Calculated properties

compound; symmetry; method; result
MgHfRh2; P4/mmm; r²SCAN; average volume per atom 15.8 A^3/atom
VLi4F7; No. 216; HSE06; calculated band-gap energy 3.73 eV
Y4C2P; No. 63; r²SCAN; "slope of ln(magnetic moment) vs. ln(volume) -0.19; bulk modulus (K) 99.5 GPa"
C14H16CoN6O4S2; P-1; r2SCAN+rVV10; "first-order pressure coefficient of the electronic gap -0.2 meV/GPa; calculated band-gap deformation potential dE_g/d ln V 0.00 eV; calculated volume deformation potential of the minimum direct band gap 0.20 eV; slope of ln(magnetic moment) vs. ln(volume) -0.02; bulk modulus (K) 14.4 GPa"
BaCuAs; P213; r2SCAN+rVV10 shifted to the HSE06 gap; "α_dir(589 nm) 19 per μm; theoretical maximum power conversion efficiency of a 0.5 μm thick solar cell from direct absorption 22.5 %"
AlPtBa; No. 129; r2SCAN+rVV10; "ħω_p 4.35 eV; root-mean-square Fermi velocity 5.59 ×10⁵ m/s; ρλ 14.9 ×10⁻¹⁶ Ω m²; ωp,min 2.01 eV; largest intraband plasma frequency 5.14 eV; resistivity–mean free path product along the best axis 10.9 ×10⁻¹⁶ Ω m²"
HfCu2BaS4; No. 23; r²SCAN; average electron effective mass 0.88 m₀
ZnNi2B; No. 12; r²SCAN; average volume per atom 9.9 A^3/atom
ordered Rb0.25K0.75H; No. 139; r2SCAN + SOC; "valence-band spin splitting 0.00 meV; α (VB spin splitting) 0.00 eV Å; SOC-induced conduction-band spin splitting 0.00 meV; conduction-band spin-splitting coefficient α 0.00 eV Å"
Ta2AuSe6; No. 12; r2SCAN+rVV10; Fermi-level density of states 0.31 per eV per atom
HgGeS; No. 59; r2SCAN+rVV10; "avg. Bader charge (Hg) 0.01 e; avg. Bader charge (Ge) 0.84 e; avg. Bader charge (S) -0.86 e"
ordered Rb0.4K0.6Br; No. 12; r2SCAN+rVV10; average volume per atom 37.6 A^3/atom